First-principles data

compound & symmetry & functional & result \\
\hline
ordered Sr$_{0.5}$Ca$_{0.5}$I$_2$ & Imma & r2SCAN+rVV10 & calculated band gap E$_g$ 4.07 eV \\
GdSbO$_4$ & I4$_1$/a & r²SCAN & maximum magnetic moment on an individual atom 6.89 μ_B; magnetisation μ$_{0M}$ 0.00 T; magnetic energy difference ΔE = E$_{other}$ − E$_{FM}$ (lowest-energy other order) -1 meV per magnetic atom \\
Ru3Ir & P63/mmc & r²SCAN & G 199 GPa; Young's modulus 503 GPa \\
CaMg$_4$CdN$_4$ & P$\bar{3}$m1 & HSE06 & calculated band gap E$_g$ 2.29 eV \\
Ta4C2N & I4/mmm & r²SCAN & atomic volume 12.2 Å³/atom \\
Hg2AuTe2F & P21 & r2SCAN+D4 & atomic volume 26.0 Å³/atom \\
Ag3PO4 & P-43n & PBE & net spin moment 0.00 μ_B/atom \\
LaTeI & Pmmn & r2SCAN+D4 & calculated density 4.96 g/cm^3; decomposition energy ΔE$_d$ (compound minus competing phases) 56 meV atom⁻¹ \\